r2SCAN gives a Ga atom (bonded to 4 O; 2.61 Å from the defect) at interstitial H (charge -1; as a hydroxyl; nearest metals Ga at 2.4 Å, Zn at 2.5 Å, Ga at 2.6 Å, Zn at 2.6 Å and Zn at 3.0 Å) in amorphous InGaZnO4 of low density (5.24 g/cm³) (remark: such values missed their lab check; a learned potential made the glass; metals trap two of the electrons, and in HSE06 such forms are almost never as stable as charge +1; includes a lasting rearrangement of the glass) a nuclear quadrupole coupling constant C_Q of ⁷¹Ga of 19.4 MHz and an asymmetry parameter of the nuclear quadrupole interaction of 0.87.